DFT results

* MgGa2Ge2O8 (space group P-3): r2SCAN DOS effective mass of electrons mde 0.35 m0, electron effective mass in the lightest direction 0.35 m0, maximum directional electron effective mass 0.38 m0, vertical energy gap from the conduction band edge to the next band up 2.59 eV, hole density-of-states effective mass 12.06 m0, lowest hole effective mass in any crystal direction 5.58 m0